BaZnIn in C2/m, No. 12
functional: MS-PBEl
remark: doubtful: it includes the strain energy of another functional's geometry
formation energy: -0.35 eV/atom

Mg3Al2O6 in R3m
functional: HSE06
formation energy: -2.83 eV/atom

Co2Pt2Rh3 in R3m, No. 160
functional: MACE-MPA-0 (machine-learned potential)
formation energy: 0.03 eV/atom

BaAuBi in P63/mmc
functional: r2SCAN
formation energy: -0.93 eV/atom

niobium oxide arsenate (NbAsO5) in P4/nmm, No. 129
functional: r2SCAN
formation energy: -2.15 eV/atom

K2AgAuS2 in P-6m2, No. 187
functional: WC
formation energy: -0.65 eV/atom

TiPd2CoSi4 in Pm
functional: r2SCAN
formation energy: -0.40 eV/atom

CsVBr6 in F-43m, No. 216
functional: HSE06
formation energy: -1.08 eV/atom

PtPdNi2 in R-3m, No. 166, spins ferromagnetic
functional: N12
remark: doubtful: it includes the strain energy of another functional's geometry
formation energy: 0.08 eV/atom

CaMgCoGa2 in P4/mmm, No. 123
functional: PET-OMat-S (machine-learned potential)
formation energy: -0.24 eV/atom

Ta2Re2S6TeSe in Cm
functional: r2SCAN
formation energy: -0.79 eV/atom

TiCo2Ni in I-4m2, No. 119
functional: r2SCAN
remark: doubtful
formation energy: -0.25 eV/atom

La4In5S13 in Pbam, No. 55
functional: LDA
formation energy: -1.45 eV/atom

Cu3SeF8 in C222
functional: MS1
remark: doubtful: it includes the strain energy of another functional's geometry
formation energy: -1.26 eV/atom

ZnWSe4 in P2/c, No. 13
functional: PBEsol
formation energy: -0.19 eV/atom

calcium tellurite (CaTeO3) in P21/c, No. 14
functional: MS2
remark: doubtful: it includes the strain energy of another functional's geometry
formation energy: -2.11 eV/atom
experiment: CaTeO3 (phase not stated): formation enthalpy -1123 kJ/mol